AuSbS (space group Pmn2_1, No. 31) by PBEsol → volume per atom 23.6 Å3/atom
W2SnP (space group P4mm, No. 99) by PBEsol → formation enthalpy -0.02 eV atom⁻¹
K2PtS2 (space group Cmc2_1, No. 36) by r2SCAN+SOC → formation enthalpy -1.11 eV atom⁻¹
Ca2LaAlO (space group P4/mmm) by HSE06 → volume per atom 23.7 Å3/atom
La2Pt4ZnAg3 (space group C222), -1% biaxial strain in the (100) plane by r2SCAN+SOC → volume per atom 20.3 Å3/atom
La2PtAl (space group Amm2, No. 38) by AM05 → electronic DOS in a window of about ±0.2 eV centered on the Fermi energy 1.163 states/eV per atom, average vF 2.400 10⁵ m/s
Cd2Hg2SeS2Te (space group Pm, No. 6), +2% uniaxial deformation along [010] by HSE06 → calculated band-gap energy 0.40 eV
LiAgLuBiTe4 (space group P2/m, No. 10) by CAM-B3LYP+SOC (remark: doubtful: it includes the strain energy of another functional's geometry) → enthalpy of mixing ΔH_mix from the P2/m end members Li2LuBiTe4 and Ag2LuBiTe4 -5.790 meV/atom